First-principles data

We ran r2SCAN meta-GGA on TaCu₂Zn intermetallic (space group P4/mmm, no. 123) and found that its states at Fermi level with spin-orbit coupling is 0.62 per eV per atom and its cohesive energy with spin-orbit coupling is 4.20 eV/atom. We ran r2SCAN meta-GGA on MnRhAu₂ intermetallic (space group I4̄m2, no. 119) and found that its states at Fermi level with spin-orbit coupling is 0.61 per eV per atom. We ran r2SCAN meta-GGA on Hf₆ZnBi₂ intermetallic (space group P6̄2m, no. 189) and found that its states at Fermi level with spin-orbit coupling is 0.42 per eV per atom. When MgPd₄Pt₄ intermetallic (space group I4/mmm, no. 139) is calculated with r2SCAN meta-GGA, the states at Fermi level with spin-orbit coupling is 1.00 per eV per atom.